DFT results

Compound & Symmetry & System & Functional & ΔE_f [eV] \\
\hline
Sc12ZrAl3 & P4/mmm & neutral Sc vacancy (site 3 of 5), 32-atom cell, from the pure elements & DFT-PBEsol & 1.68 \\